| Formula | Symmetry | Functional | Result | experiment |
|---|---|---|---|---|
| Rb3BiBr6 | P42/m, no. 84 | r2SCAN+rVV10 | volumetric mass density 4.43 g cm⁻³; decomposition energy ΔE_d (compound minus competing phases) -6 meV/atom; atomization energy per atom 2.97 eV/atom | Rb3BiBr6 (phase not stated): density = 4.19 g/cm³ (single crystal) |
| Zn2GaTe2Cl3 | Cm, no. 8 | r2SCAN+rVV10 | volumetric mass density 4.13 g cm⁻³; atomization energy per atom 2.86 eV/atom | - |